We ran optB86b-vdW on SrZn2GaSi [I4mm] (remark: doubtful: it includes the strain energy of another functional's geometry) and found that its ΔE$_{f}$ is -0.38 eV/atom.

When titanium tantalum nitride (Ti$_{3}$TaN) [Pm$\bar{3}$m, cubic] is calculated with DFT (r2SCAN), the ΔE$_{f}$ is -0.82 eV/atom.

When Zn2Mg3Te5 [I-4m2] is calculated with r²SCAN+rVV10 (remark: doubtful: it includes the strain energy of another functional's geometry), the ΔE$_{f}$ is -0.81 eV/atom.

We ran BEEF-vdW on Hg$_{2}$Pb$_{5}$S$_{4}$Se$_{3}$ [R3m, rhombohedral] (remark: doubtful: it includes the strain energy of another functional's geometry) and found that its ΔE$_{f}$ is -0.37 eV/atom.

When titanium iridium nickel silicide (Ti$_{3}$Ir$_{2}$NiSi$_{3}$) [P$\bar{6}$2m, hexagonal] is calculated with hybrid DFT (HSE06) (remark: doubtful: it includes the strain energy of another functional's geometry), the ΔE$_{f}$ is -0.87 eV/atom.

When strontium scandium silver telluride (SrScAgTe$_{3}$) [Cmcm, orthorhombic] is calculated with MACE-MPA-0+D3(BJ) (machine-learned potential), the ΔE$_{f}$ is -1.12 eV/atom.

We ran r²SCAN+SOC on vanadium tungsten carbide (V$_{5}$WC$_{3}$) [P3m1, trigonal] and found that its ΔE$_{f}$ is -0.52 eV/atom.

When strontium tungsten oxide (SrWO$_{4}$) [P2/c, monoclinic] is calculated with DFT (LDA) (remark: doubtful: it includes the strain energy of another functional's geometry), the ΔE$_{f}$ is -2.97 eV/atom. In the lab, SrWO4 (I41/a) shows a formation enthalpy of -398.3 kcal/mol (298 K).